Li₂SnGeAs₂ (P1) by MACE-MPA-0 (machine-learned potential) -> energy of formation -0.23 eV per atom
Ni₃WB₄ (Cm) by PBEsol -> energy of formation -0.23 eV per atom
Mn₃Al₂Sn (P3̄m1) by LDA -> energy of formation 0.01 eV per atom
Ta₂AgPt₅ (P4/mmm) by BEEF-vdW -> energy of formation -0.51 eV per atom